Formula  Space group  Theory  Calculated energy band gap [eV]
HfZrO$_{4}$  P$\bar{4}$m2, tetragonal  r2SCANh  5.77